Calculated properties

MgCd$_{11}$Zn$_{11}$BeO$_{24}$ (space group P1, #1)
functional: B3LYP
computed energy gap: 2.08 eV

PbTa$_2$O$_6$ (space group P-31m, #162)
functional: DFT-HSE06
computed energy gap: 3.93 eV